| crystal | system | functional | remark | result |
|---|---|---|---|---|
| gaseous VOBr2⁺ | singlet, cation of: dibromooxovanadium | ωB97X-D3(BJ) | - | stockholder (Hirshfeld) charge on V 0.76 e; stockholder (Hirshfeld) charge on O -0.12 e; Hirshfeld atomic charge of each Br 0.18 e |
| TaHCp adsorbed on Si-terminated TaSi2(10-12) | - | rev-vdW-DF2 | this method missed its lab check | formation energy with Ta(s), CH₄(g) and H₂(g) as reference states 3.14 eV |